First-principles data

## GaAs(110) on top of CuInS$_{2}$(110)
r2SCAN+rVV10 results
work of separation: 1.46 J/m²
shortest distance across: 2.34 Å
interface dipole: -0.119 eV

## KLaS$_{2}$(10$\bar{1}$4) grown on SnO$_{2}$(101)
r2SCAN+rVV10 with HSE06 band edges results
valence offset (film less substrate): 1.55 eV
conduction offset (film less substrate): 2.14 eV

## Ge/Si$_{1-x}$Ge$_{x}$ (x = 0.5) heterojunction, coherently strained to (001)-oriented Si$_{0.03}$Ge$_{0.97}$
HSE06 with spin–orbit coupling results
electron barrier from the first layer into the second: -0.334 eV
hole barrier from the first layer into the second: 0.304 eV
calculated first layer's gap: 0.715 eV
calculated second layer's gap: 0.684 eV

## F-43m TiPtSn(110) on Cc Cu2GeS3(010)
r2SCAN+rVV10 with HSE06 band edges results
valence offset (film less substrate): 0.427 eV
conduction offset (film less substrate): 0.403 eV